Calculated properties

Q: What does r2SCAN+rVV10 give for an isolated HfO2(011) slab of 5 cation layers cleaved from the bulk polar orthorhombic Pmn21 phase (indexed on a 3.4 × 5.1 × 3.8 Å cell, with 2 × (O replaced by NH) on each face per 43 Å² cell) (remark: not checked against measurements; it may have no barrier to the lower form; sensitive to the arrangement of H; only metastable)?
A: The vacuum level at the polarization's positive face minus that at its negative face is -2.17 eV.

Q: What does r2SCAN+rVV10 give for a vacuum-separated ZrO2 (101) slab containing 4 cation planes and constructed from the non-centrosymmetric orthorhombic structure (space group Pca2_1) (polar axis c, bare) (remark: not checked against measurements; it may have no barrier to the lower form; only metastable)?
A: The vacuum level at the polarization's positive face minus that at its negative face is -0.98 eV.

Task: estimate the r2SCAN+rVV10 result for a free-standing (111) film of 5 cation layers cut from polar orthorhombic (Pca21) Hf0.5Zr0.5O2 (polar axis c, Hf and Zr in alternate planes, at -1.5% biaxial strain, bare) (remark: not checked against measurements; it may have no barrier to the lower form; only metastable).
Answer: vacuum level at the polarization's positive face minus that at its negative face -2.16 eV